Calculated properties

crystal  case  functional  remark  ionisation potential shift relative to the clean slab (measured from the bulk valence band maximum, averaged over the two faces) [eV]
vacuum-separated ZrO₂ (-111) slab containing 5 cation layers and constructed from the monoclinic structure (space group P21/c)  with 4 NH in place of 4 O per face in a 44 Å² surface unit cell  one-shot HSE06 on r2SCAN+rVV10 orbitals and geometries  not checked against measurements; sensitive to the arrangement of H  -1.71
unsupported (111) nanosheet comprising 5 cationic layers of orthorhombic Pca21-HfO₂  polar axis along c, 2 O replaced by NH on each surface per 45 Å² cell  one-shot HSE06 on r2SCAN+rVV10 orbitals and geometries  not checked against measurements; sensitive to the arrangement of H  -1.33